Al2S2Se in P-3m1, trigonal / PBE+D3(BJ) / crystal density 2.971 g/cm^3 / nearest-neighbor distance averaged over all atoms 2.271 Å / cell parameter a 3.649 Å / unit-cell edge length c 9.551 Å / avg. NN distance at the Al site (4 neighbors) 2.302 Å
BaSrSi4 in P2/m / GGA-PBE (remark: doubtful: it includes the strain energy of another functional's geometry) / E_f -0.34 eV per atom
W3MoS8 in P-6m2, at 4 GPa / GFN1-xTB (tight binding) / atomic volume 16.2 A^3/atom
Pb3SnTi2O9 in Cmmm / r²SCAN (remark: doubtful) / hole effective mass mh* harmonically averaged over directions 0.534 m₀
ReSTe in P-6m2, hexagonal / SCAN / DOS within ~0.2 eV of EF 0.774 states/eV per atom
KBiHf2O6 in Pmm2, orthorhombic / GGA-PBEsol / maximum first-shell bond length around potassium 3.548 Å
SnSe, 2D sheet / GLLB-SC (remark: doubtful: the k-points may have missed a band edge, or a crossing of bands) / calculated minimum direct energy gap 1.453 eV
WNbS2Se2 in P-6m2, hexagonal / LDA (remark: doubtful: it includes the strain energy of another functional's geometry) / E_f -0.90 eV per atom